DFT results

| Compound | Symmetry | System | Theory | Result |
|---|---|---|---|---|
| Mg$_{2}$Cd$_{3}$Hg$_{3}$Se$_{8}$ (magnesium cadmium mercury selenide) | P222, no. 16 | - | PBE | average electron effective mass 0.05 m_e |
| ordered PbGe$_{0.5}$Si$_{0.5}$ | C222, no. 21 | in the Sn$_{2}$GeSi lattice | PBEsol | mean nearest-neighbour distance 2.780 angstrom; average nearest-neighbor distance at the 6-coordinate Pb site 2.868 angstrom |